PaCs2Cl6 [P-3m1] by r2SCAN+rVV10 shifted to the HSE06 gap -> n_o(589 nm) 1.72, refractive index at 589 nm for light polarized along c 1.70